First-principles data

Calculations on ScCO3(OH) (C2/m, No. 12) with r²SCAN+D4 yield a formation energy from the elements of -2.15 eV per atom. With GGA-PBEsol, we obtain for AcGa2 (P6/mmm, No. 191) a theoretical bandgap energy of 0.00 eV. With r²SCAN+rVV10, we obtain for AgCdScI6 (P312) a formation energy from the elements of -0.86 eV per atom. Calculations on lithium hexafluorohafnate (P-31m, No. 162) with r²SCAN yield a theoretical bandgap energy of 8.30 eV. Calculations on CaCu5 (P6/mmm, No. 191) with r²SCAN yield an energy width of the hyperbolic regime of 0.00 eV, a C* value in CIELAB colour space of 6, a lightness L* of 84, an a* value of -1, a yellowness (b*) of 6 and a plasma energy (minimum over polarisation directions) of 5.53 eV. Calculations on BaCu3K2Sb3 (R-3c, No. 167) with r²SCAN+rVV10 yield a crystallographic density D_x of 4.98 g/cm3, an energy above the lowest-energy combination of other phases of 83 meV per atom, a cohesive energy E_c of 3.21 eV per atom and an electronic density of states at the Fermi level N(E_F) of 0.34 per eV per atom. Calculations on RbBe2F5 (C2) with r²SCAN (remark: without LO-TO splitting) yield a highest-frequency Γ mode without LO–TO splitting of 969 cm-1. Calculations on sodium metaborate (P2_1/c, No. 14) with GGA-PBEsol yield a magnetization M of 0.00 μB per atom.